crystal	system	method	remark	result
V_O near the HfO<sub>2</sub>/GaN(0001) interface	2.5 Å into the amorphous HfO2 from interface 1, the Ga face, (0001), of GaN against HfO2, total charge +1, reaction: H in the O vacancy → the vacancy + H on a nearby anion	HSE06 + transition-state theory with a kT/h prefactor	one path at one site in one model; not checked against measurements	decadic logarithm of the forward rate constant in 1/s, corrected for zero-point energy, at 125 °C -16.2; decadic logarithm of the forward rate constant in 1/s, corrected for zero-point energy, at 400 °C -4.1
a Si dangling bond (backed by three Si) near the interface of HfSiO4 on Si(001)	0.6 Å into the Si from interface 1, the upper (001) face of Si against HfSiO4, total charge 0, reaction: Si-H + HCl → Si-Cl + H2	HSE06 + transition-state theory with a kT/h prefactor	one path at one site in one model; not checked against measurements	decadic logarithm of the forward rate constant in 1/s, corrected for zero-point energy, at 125 °C 7.9; decadic logarithm of the forward rate constant in 1/s, corrected for zero-point energy, at 400 °C 10.2; log10 k_−1 (k_−1 in s⁻¹, reverse step, ZPE-corrected) at 125 °C -2.4; log10 k_−1 (k_−1 in s⁻¹, reverse step, ZPE-corrected) at 400 °C 4.1
Ge dangling bond back-bonded to three Ge atoms near the GeO<sub>2</sub>/Ge(001) interface	0.9 Å into the Ge from interface 1, total charge 0, reaction: Ge-F + H2O → Ge-OH + HF	r2SCAN+rVV10 + transition-state theory with a kT/h prefactor	one path at one site in one model; HSE06 and r2SCAN have different tops; not checked against measurements	decadic logarithm of the forward rate constant in 1/s, corrected for zero-point energy, at 125 °C 1.3; decadic logarithm of the forward rate constant in 1/s, corrected for zero-point energy, at 400 °C 6.3; log10 k_−1 (k_−1 in s⁻¹, reverse step, ZPE-corrected) at 125 °C 3.9; log10 k_−1 (k_−1 in s⁻¹, reverse step, ZPE-corrected) at 400 °C 7.8
N vacancy near the interface of SiO<sub>2</sub> on polar GaN surfaces	0.7 Å into the GaN from interface 2, the N face, (000-1), of GaN against SiO2, total charge +1, reaction: among the atoms of the N vacancy + H2, a step that breaks Ga-H and Si-H and forms Ga-H and Si-H	HISS + transition-state theory with a kT/h prefactor	one path at one site in one model; a more direct path may be much lower; not checked against measurements	decadic logarithm of the forward rate constant in 1/s, corrected for zero-point energy, at 125 °C 1.7; decadic logarithm of the forward rate constant in 1/s, corrected for zero-point energy, at 400 °C 6.5
ordinary Si–N bond near the interface between the Si<sub>3</sub>N<sub>4</sub> film and the polar surfaces of Al<sub>0.25</sub>Ga<sub>0.75</sub>N	1.1 Å into the amorphous Si3N4 from interface 2, the N face, (000-1), of Al0.25Ga0.75N against Si3N4, total charge 0, reaction: Si-N + H2O → Si-OH + H-N	HISS + transition-state theory with a kT/h prefactor	one path at one site in one model; the bonds that change differ from those named; an end point may not be fully relaxed; may include a change elsewhere in the stack; more than one step, with one saddle converged; not checked against measurements	decadic logarithm of the forward rate constant in 1/s, corrected for zero-point energy, at 125 °C -11.0; decadic logarithm of the forward rate constant in 1/s, corrected for zero-point energy, at 400 °C -1.0
regular Si-O bond adjacent to the Si<sub>4</sub>O<sub>5</sub>N<sub>2</sub>/Si(001) interface	1.4 Å into the amorphous Si4O5N2 from interface 1, total charge 0, reaction: among the atoms of Si-O + H2O, a step that breaks O-H and forms Si-O and O-H	r2SCAN+rVV10 + transition-state theory with a kT/h prefactor	one path at one site in one model; a more direct path may be much lower; not checked against measurements	decadic logarithm of the forward rate constant in 1/s, corrected for zero-point energy, at 125 °C -10.0; decadic logarithm of the forward rate constant in 1/s, corrected for zero-point energy, at 400 °C -0.4; log10 k_−1 (k_−1 in s⁻¹, reverse step, ZPE-corrected) at 125 °C 1.3; log10 k_−1 (k_−1 in s⁻¹, reverse step, ZPE-corrected) at 400 °C 6.3
V_O near the Al<sub>2</sub>O<sub>3</sub>/GaAs(001) interface (As-terminated GaAs)	2.5 Å into the amorphous Al2O3 from interface 1, the upper As-terminated (001) face of GaAs against Al2O3, total charge +1, reaction: H in the O vacancy → the vacancy + H on a nearby anion	r2SCAN + transition-state theory with a kT/h prefactor	one path at one site in one model; not checked against measurements	decadic logarithm of the forward rate constant in 1/s, corrected for zero-point energy, at 125 °C -13.6; decadic logarithm of the forward rate constant in 1/s, corrected for zero-point energy, at 400 °C -2.5
threefold-coordinated Ge with two Si and one Ge neighbours and an unpaired dangling bond, near SiO<sub>2</sub> on relaxed Si<sub>0.25</sub>Ge<sub>0.75</sub>(001)	0.9 Å into the Si0.25Ge0.75 from interface 1, total charge 0, reaction: Ge-H → H in one of that atom's back bonds	r2SCAN + transition-state theory with a kT/h prefactor	one path at one site in one model; the same calculation in HSE06 missed its lab check	decadic logarithm of the forward rate constant in 1/s, corrected for zero-point energy, at 125 °C -6.4; decadic logarithm of the forward rate constant in 1/s, corrected for zero-point energy, at 400 °C 1.7